With r2SCAN, we obtain for Rh3SnB [P4/mbm] a B 2p electron count per atom (filled states) of 2.3 and a mean energy of the filled boron 2p states measured from the Fermi level of -4.79 eV.
Calculations on GdGaF6 [R-3] with r2SCAN yield a Ga 4p electron count per atom (filled states) of 0.5, an occupied Ga 4p band center relative to the valence band maximum of -3.13 eV, a F 2p electron count per atom (filled states) of 5.6 and an occupied F 2p band center relative to the valence band maximum of -1.54 eV.